According to transition-state theory on rev-vdW-DF2//r2SCAN+rVV10 (no better than guessing on published processes), the initial uptake of MoCl5 after the inhibitor acetylacetone (enol) (100 Pa; a full layer wherever it stays) on bare W(110) vs. amorphous Si3N4 (4.3 nm⁻² NH2, 4.3 nm⁻² NH) (precursor partial pressure 10 Pa) (remark: this method missed its lab check on sticking probabilities; first steps on ideal surfaces, not a film's selectivity; one patch of a glass that a learned potential made; the limits are for a further step that takes 1 s or no time; the slab has a lower form; this approach missed its lab check on selectivity; uptake on Si3N4 may be too high; uptake on W(110) is rough) has a lower limit of log10 of the uptake-rate ratio W(110)/Si3N4 at 250 °C of -5.4, a lower limit of log10 of the uptake-rate ratio W(110)/Si3N4 at 400 °C of -7.6, a lower limit of log10 of the uptake-rate ratio W(110)/Si3N4 at 550 °C of -9.5, an upper end of the range of log10(rate on W(110) / rate on Si3N4) for uptake at 250 °C of -2.6, an upper end of the range of log10(rate on W(110) / rate on Si3N4) for uptake at 400 °C of -2.6 and an upper end of the range of log10(rate on W(110) / rate on Si3N4) for uptake at 550 °C of -2.1.